crystal; symmetry; case; functional; remark; result
SnClI; Pnma; Va_Sn⁰, simulation box of 24 atoms; rev-vdW-DF2; -; "calculated largest spacing between adjacent energy levels near the Fermi level 1.407 eV; calculated ε(lowest unoccupied) − ε(highest occupied) 0.655 eV"
In₄NPAs₂; Pmm2; -; HSE06; -; calculated E_gap 0.00 eV
ScSbS₃; P2₁/m; free-standing 2D crystal, 1 monolayer; HSE06+D3(BJ); -; calculated direct gap E_g,dir 1.893 eV
AuInTe₂ (gold indium telluride); Pccm; free-standing 2D crystal, 2 layers thick; r2SCAN+D3(BJ); -; cleavage energy 0.34 J m⁻²
V8Au; I4/mmm; (110) surface, 12.5 Å film; HSE06; doubtful: it includes the strain energy of another functional's geometry; specific surface energy 3.28 J m⁻²
K2CdSn; Cmcm; Bi substituting for Sn, 1 in 8; r²SCAN; -; "unit cell dimension a 10.86 Å; b 8.695 Å; c-axis length 6.374 Å; average bond length at the dopant site (2 nearest neighbors) 2.889 Å; per-atom volume change ΔV/V_0 -0.710 %"
Ag₃Te (silver telluride); C2/m; -; PBEsol; -; "unit cell dimension a 6.025 Å; b 6.025 Å; c-axis length 9.012 Å"
intermetallic V₃Mo₃Al; P1̄; (001) facet, 11.4 Å thick film; HSE06; -; calculated E_gap 0.00 eV
Mg₂ZrTiO₆ (magnesium zirconium titanium oxide); P4mm; Ta_Ti, site fraction 1/4; r²SCAN; -; "unit cell dimension a 3.837 Å; c-axis length 10.42 Å; mean separation between the doped site and its nearest neighbour (NN) 1.781 Å; per-atom volume change ΔV/V_0 1.400 %"
AgCoF4; P2/m; Zn substituting for Co, 1 in 4; r²SCAN; -; "calculated largest spacing between adjacent energy levels near the Fermi level 0.520 eV; calculated ε(lowest unoccupied) − ε(highest occupied) 0.000 eV"
InAlAsSb; Pmmn; (100) facet, 17.5 Å thick film; HISS; -; calculated E_gap 0.00 eV
molybdenum phosphide (MoP); P3m1; Nb_Mo, site fraction 1/18; r²SCAN; -; "unit cell dimension a 3.239 Å; c-axis length 3.191 Å; average bond length at the dopant site (6 nearest neighbors) 2.483 Å; per-atom volume change ΔV/V_0 0.556 %"
ScSb3Se6; Cm; neutral Sb vacancy (site 2 of 3), 30-atom cell; HSE06+D3(BJ); doubtful: a missing or small moment may come from starting with too little spin, or none; "calculated largest spacing between adjacent energy levels near the Fermi level 0.725 eV; calculated ε(lowest unoccupied) − ε(highest occupied) 0.000 eV"
Sn₄SbP₂; R3̄m; -; PBEsol; -; mean atomic volume 24.5 Å^3/atom
intermetallic VW₃Cr₄; P4/mmm; -; PBEsol; without LO-TO splitting; highest Γ-point phonon frequency 347 cm^-1
intermetallic ScPdAuZn; F4̄3m; -; r²SCAN; -; calculated E_gap 0.00 eV